crystal  space group  system  theory  remark  E$_{surf}$ [J/m^2]
GaAl$_{3}$P$_{4}$(010)  Cm, No. 8  7.7 Å thick film  PBE+D3(BJ)  doubtful: it includes the strain energy of another functional's geometry  1.05
rutile VO2  P42/mnm  (001) surface, 7.0 Å film  DFT-PBE  doubtful: it includes the strain energy of another functional's geometry  1.38